Simulation summary

Se2 Te1 Zn3 (space group Cc, monoclinic)
functional: r2SCAN+rVV10
hole effective mass mh* at 2° from the (001) normal: 0.30 mₑ
hole mass 2° off the a-axis: 1.1 mₑ
hole effective mass along b: 1.1 mₑ